[DFT (LDA)] Hf5C4N (R-3m), neutral C interstitial, 30-atom cell: electronic DOS in a window of about ±0.4 eV centered on the Fermi energy = 0.206 states/eV per atom
[DFT (LDA)] tetragonal Ta3Al5 (P4/mmm), neutral aluminum monovacancy (next to 8 Al and 4 Ta), periodic cell with 32 atoms: electronic DOS in a window of about ±0.4 eV centered on the Fermi energy = 0.413 states/eV per atom
[DFT-PBEsol] hexagonal FePtAs (P-62m): electronic DOS in a window of about ±0.4 eV centered on the Fermi energy = 1.008 states/eV per atom, spin polarization P close to the Fermi level = -59.04 %, maximum atom-resolved spin moment = 2.602 Bohr magnetons
[DFT-PBE] orthorhombic ordered ZrSi0.5Ge0.5 (Pmmm): electronic DOS in a window of about ±0.4 eV centered on the Fermi energy = 0.492 states/eV per atom
[WC] FePdSi4 (R-3m): electronic DOS in a window of about ±0.4 eV centered on the Fermi energy = 0.365 states/eV per atom
[PW91] tetragonal Mg6HgSn (P4/mmm), gallium replacing tin, 1/4 substitution: electronic DOS in a window of about ±0.4 eV centered on the Fermi energy = 0.390 states/eV per atom
[DFT-PBEsol] orthorhombic HfTiGe2Si2 (F222), neutral carbon at an interstitial site, periodic cell with 36 atoms: electronic DOS in a window of about ±0.4 eV centered on the Fermi energy = 0.341 states/eV per atom
[DFT-PBE] trigonal TaNbC (P3m1), neutral boron at an interstitial site, periodic cell with 27 atoms: electronic DOS in a window of about ±0.4 eV centered on the Fermi energy = 0.362 states/eV per atom
[LAK] rhombohedral InBP2 (R3m), tellurium replacing phosphorus (4-fold site), 1/14 substitution: electronic DOS in a window of about ±0.4 eV centered on the Fermi energy = 0.205 states/eV per atom
[DFT-PBE] monoclinic ordered Sn0.125Ge0.625Si0.25 (Cm), indium replacing germanium (site 2 of 3), doped with 10% indium: electronic DOS in a window of about ±0.4 eV centered on the Fermi energy = 0.187 states/eV per atom
[PBE+D3(BJ)] tetragonal Te (P4/mmm), substitutional selenium impurity (site 1 of 2), doped with 6.25% selenium (remark: doubtful): electronic DOS in a window of about ±0.4 eV centered on the Fermi energy = 0.551 states/eV per atom
[DFT-PBE] Cr2AlB2 MAB phase, gallium replacing aluminum, +1% biaxial strain in the (100) plane (indexed on the ordered cell), 1 in 5: electronic DOS in a window of about ±0.4 eV centered on the Fermi energy = 0.533 states/eV per atom
[DFT-r2SCAN] tetragonal FeCu4Al5 (P4/mmm): electronic DOS in a window of about ±0.4 eV centered on the Fermi energy = 0.244 states/eV per atom
[DFT-r2SCAN] NbSiC2 (P63mc), neutral Nb interstitial, 32-atom cell: electronic DOS in a window of about ±0.4 eV centered on the Fermi energy = 0.270 states/eV per atom
[DFT-PBEsol] trigonal Ge5Si2C (P3m1), indium replacing germanium (site 4 of 5), doped with 5% indium: electronic DOS in a window of about ±0.4 eV centered on the Fermi energy = 0.137 states/eV per atom
[rev-vdW-DF2] trigonal NbWSe4 (P-3m1), tantalum replacing tungsten, 1/6 substitution: electronic DOS in a window of about ±0.4 eV centered on the Fermi energy = 0.519 states/eV per atom